Computed values

r²SCAN+U run on Al1 Fe3 O6 in No. 146 finished: E_form = -2.10 eV atom⁻¹
r²SCAN+rVV10 run on Ge1 Na2 P2 Se6 in No. 149 finished: E_form = -0.52 eV atom⁻¹
r²SCAN run on Rh1 Sr1 Zn2 in No. 166 finished: E_form = -0.39 eV atom⁻¹
r²SCAN+rVV10 run on NaBO2 in Cmc21 finished: E_form = -2.41 eV atom⁻¹; vs expt.: NaBO2 (R-3c): formation enthalpy = -977 kJ/mol (298 K)